RPBE against the same mixture relaxed again predicts that Na₃BP₂ [P2₁/c] (compare: mixture) has a RPBE energy relative to the mixture of competing phases of -16 meV atom⁻¹.